Crystal	Method	Remark	Result
amorphous ZnO-GeO2-WO3-Al2O3 (25.6 mol% GeO2, 20.5 mol% WO3 and 2.6 mol% Al2O3, balance ZnO)	r²SCAN+rVV10	a learned potential made the glass	harmonic specific heat at 500 K 0.507 J/g·K; harmonic specific heat at 600 K 0.526 J/g·K
amorphous Ge24Sb40Se36	r²SCAN+rVV10	a learned potential made the glass	harmonic specific heat at 100 K 0.197 J/g·K; harmonic specific heat at 150 K 0.228 J/g·K; harmonic specific heat at 200 K 0.242 J/g·K; harmonic specific heat at 250 K 0.249 J/g·K; harmonic specific heat at 300 K 0.253 J/g·K; harmonic specific heat at 400 K 0.258 J/g·K
amorphous Ge44Se6Te50	r²SCAN+rVV10	a learned potential made the glass	harmonic specific heat at 500 K 0.245 J/g·K; harmonic specific heat at 600 K 0.246 J/g·K
amorphous Si0.87Al0.13O1.935	r²SCAN+rVV10	a learned potential made the glass; the cells have voids	harmonic specific heat at 500 K 0.974 J/g·K; harmonic specific heat at 600 K 1.04 J/g·K
amorphous Ga10Ge25Se65	r²SCAN+rVV10	a learned potential made the glass	harmonic specific heat at 100 K 0.218 J/g·K; harmonic specific heat at 150 K 0.264 J/g·K; harmonic specific heat at 200 K 0.287 J/g·K; harmonic specific heat at 250 K 0.300 J/g·K; harmonic specific heat at 300 K 0.308 J/g·K; harmonic specific heat at 400 K 0.315 J/g·K
amorphous La0.88Si0.12O1.56	r²SCAN+rVV10	a learned potential made the glass	harmonic specific heat at 100 K 0.180 J/g·K; harmonic specific heat at 150 K 0.250 J/g·K; harmonic specific heat at 200 K 0.296 J/g·K; harmonic specific heat at 250 K 0.328 J/g·K; harmonic specific heat at 300 K 0.349 J/g·K; harmonic specific heat at 400 K 0.376 J/g·K
amorphous Si0.42Al0.23Zr0.23Sr0.12OxNy (N/(N+O) = 0.44)	r²SCAN+rVV10	a learned potential made the glass	harmonic specific heat at 100 K 0.197 J/g·K; harmonic specific heat at 150 K 0.313 J/g·K; harmonic specific heat at 200 K 0.412 J/g·K; harmonic specific heat at 250 K 0.493 J/g·K; harmonic specific heat at 300 K 0.558 J/g·K; harmonic specific heat at 400 K 0.651 J/g·K
amorphous In2O3-Ga2O3-Al2O3-ZnO (34.6 mol% Ga2O3, 13.1 mol% ZnO and 12.1 mol% Al2O3, balance In2O3)	r²SCAN+rVV10	a learned potential made the glass	harmonic specific heat at 100 K 0.186 J/g·K; harmonic specific heat at 150 K 0.275 J/g·K; harmonic specific heat at 200 K 0.344 J/g·K; harmonic specific heat at 250 K 0.397 J/g·K; harmonic specific heat at 300 K 0.436 J/g·K; harmonic specific heat at 400 K 0.486 J/g·K
amorphous Hf0.82Ta0.18O2.09	r²SCAN+rVV10	a learned potential made the glass	harmonic specific heat at 100 K 0.116 J/g·K; harmonic specific heat at 150 K 0.171 J/g·K; harmonic specific heat at 200 K 0.215 J/g·K; harmonic specific heat at 250 K 0.249 J/g·K; harmonic specific heat at 300 K 0.273 J/g·K; harmonic specific heat at 400 K 0.305 J/g·K
amorphous Al2O3-SiO2-SrO (31 mol% SiO2 and 28.2 mol% SrO, balance Al2O3)	r²SCAN+rVV10	a learned potential made the glass	harmonic specific heat at 500 K 0.820 J/g·K; harmonic specific heat at 600 K 0.863 J/g·K
amorphous HfO2-SiO2-Al2O3-TiO2 (25.4 mol% SiO2, 11.6 mol% TiO2 and 5.8 mol% Al2O3, balance HfO2)	r²SCAN+rVV10	a learned potential made the glass	harmonic specific heat at 100 K 0.143 J/g·K; harmonic specific heat at 150 K 0.217 J/g·K; harmonic specific heat at 200 K 0.278 J/g·K; harmonic specific heat at 250 K 0.325 J/g·K; harmonic specific heat at 300 K 0.362 J/g·K; harmonic specific heat at 400 K 0.412 J/g·K
amorphous B2O3/Al2O3-doped SiO2 (8 mol% B2O3 and 6.9 mol% Al2O3)	r²SCAN+rVV10	a learned potential made the glass	harmonic specific heat at 500 K 0.999 J/g·K; harmonic specific heat at 600 K 1.07 J/g·K